DFT results

| Formula | Symmetry | Method | Formation energy from the elements [eV/atom] |
|---|---|---|---|
| TlAtO3 | R3m | DFT-r2SCAN | -0.55 |
| Co2NiCuN | P4/mmm | DFT-r2SCAN | 0.05 |
| PbSiH2F8 | C2/m | r2SCAN+rVV10 | -2.62 |
| FrAgCl4 | C2/c | r2SCAN+rVV10 | -1.13 |